Formula, Symmetry, Functional, Result
Zr2CoNi9, P4/mmm, r²SCAN, resistivity times mean free path along worst axis 36.8 ×10⁻¹⁶ Ω m²; spin polarisation of current 21 %
Ga3 La2 Rh1, "Cm, #8", r²SCAN, resistivity times mean free path along worst axis 36.6 ×10⁻¹⁶ Ω m²
Au1 Ca1 Si1, "P-6m2, #187", r²SCAN, resistivity times mean free path along worst axis 15.4 ×10⁻¹⁶ Ω m²
Ga2 Ni5 Te4, "P-3m1, #164", r2SCAN+rVV10, resistivity times mean free path along worst axis 32.4 ×10⁻¹⁶ Ω m²